Simulation summary

At the r²SCAN+rVV10 and r²SCAN level, Mg4Se3S in Pmn2_1 (remark: signs depend on the cell's orientation) shows a piezoelectric tensor component e15 of 0.17 C/m2, a piezoelectric tensor component e24 of 0.17 C/m2, a piezoelectric tensor component e31 of 0.22 C/m2, a piezoelectric tensor component e32 of 0.23 C/m2 and a piezoelectric tensor component e33 of -0.52 C/m2.

According to r²SCAN+U and HSE06, SrCuCoF6 in C2 (remark: signs depend on the cell's orientation) has a piezoelectric tensor component e14 of 0.07 C/m2, a piezoelectric tensor component e16 of -0.17 C/m2, a piezoelectric tensor component e21 of -0.06 C/m2, a piezoelectric tensor component e22 of -0.40 C/m2, a piezoelectric tensor component e23 of -0.09 C/m2 and a piezoelectric tensor component e25 of -0.04 C/m2.

At the r²SCAN+rVV10 and r²SCAN level, CaAu2F12 in C2 (remark: signs depend on the cell's orientation) shows a piezoelectric tensor component e34 of -0.01 C/m2 and a piezoelectric tensor component e36 of 0.00 C/m2.

At the r²SCAN+U and PBEsol+U level, Bi3FeO7 in P2_1 (remark: signs depend on the cell's orientation) shows a piezoelectric tensor component e34 of -0.10 C/m2 and a piezoelectric tensor component e36 of 0.05 C/m2.

According to DFT (r2SCAN), chalcopyrite magnesium germanium diphosphide (remark: signs depend on the cell's orientation) has a piezoelectric tensor component e14 of 0.11 C/m2 and a piezoelectric tensor component e36 of 0.19 C/m2.

At the r²SCAN+U and HSE06 level, ScTi2O5 in Cc (remark: signs depend on the cell's orientation) shows a piezoelectric tensor component e11 of -0.25 C/m2, a piezoelectric tensor component e12 of -0.27 C/m2, a piezoelectric tensor component e13 of 0.07 C/m2, a piezoelectric tensor component e15 of -0.12 C/m2, a piezoelectric tensor component e24 of 0.09 C/m2 and a piezoelectric tensor component e26 of -0.43 C/m2.

According to DFT (r2SCAN), Ca3Sn2O7 in Cmc2_1 (remark: signs depend on the cell's orientation) has a piezoelectric tensor component e15 of -0.08 C/m2, a piezoelectric tensor component e24 of 0.06 C/m2, a piezoelectric tensor component e31 of -0.25 C/m2, a piezoelectric tensor component e32 of -0.17 C/m2 and a piezoelectric tensor component e33 of 0.42 C/m2.

According to r²SCAN+U and HSE06, MgMo2O2(PO4)2 in P1 (remark: signs depend on the cell's orientation) has a piezoelectric tensor component e11 of 0.08 C/m2, a piezoelectric tensor component e12 of 0.10 C/m2, a piezoelectric tensor component e13 of 0.17 C/m2, a piezoelectric tensor component e14 of -0.05 C/m2, a piezoelectric tensor component e15 of -0.05 C/m2 and a piezoelectric tensor component e16 of -0.10 C/m2.

According to r²SCAN+rVV10 and r²SCAN, BaSn3S4 in Pm (remark: signs depend on the cell's orientation) has a piezoelectric tensor component e11 of -0.33 C/m2, a piezoelectric tensor component e12 of -0.24 C/m2, a piezoelectric tensor component e13 of -0.20 C/m2, a piezoelectric tensor component e15 of -0.18 C/m2, a piezoelectric tensor component e24 of -0.16 C/m2 and a piezoelectric tensor component e26 of -0.16 C/m2.

At the DFT (r2SCAN) level, ZrRuTe in F-43m (remark: signs depend on the cell's orientation) shows a piezoelectric tensor component e14 of -0.70 C/m2.

According to r²SCAN+rVV10 and r²SCAN, HgZn2Te3 in Cc (remark: signs depend on the cell's orientation) has a piezoelectric tensor component e11 of -0.03 C/m2, a piezoelectric tensor component e12 of 0.02 C/m2, a piezoelectric tensor component e13 of 0.00 C/m2, a piezoelectric tensor component e15 of -0.02 C/m2, a piezoelectric tensor component e24 of -0.04 C/m2 and a piezoelectric tensor component e26 of 0.03 C/m2.

At the r²SCAN and PBEsol+U level, stannite-type copper cobalt tin sulphide (remark: signs depend on the cell's orientation) shows a piezoelectric tensor component e14 of -0.05 C/m2 and a piezoelectric tensor component e36 of 0.01 C/m2.